Simulation summary

Q: What does r²SCAN+rVV10 give for a Cl atom (bonded to Ta, and to Zn of the surface) of intact adsorbed TaCl5 on amorphous InGaZnO4 with 6.9 OH per nm² (coverage 0.86 per nm²) (remark: one small patch, and a learned potential made the glass; the surface is metastable, as it has a lower form; at best metastable, as a reacted form is lower; a bond of the surface opens)?
A: The bond distance R(Cl–Ta) is 2.63 angstrom, the interatomic distance of the Cl-Zn bond (adsorbate to substrate) is 2.31 angstrom and the Δz above the uppermost heavy atom of the adsorbate-free surface is 0.5 angstrom.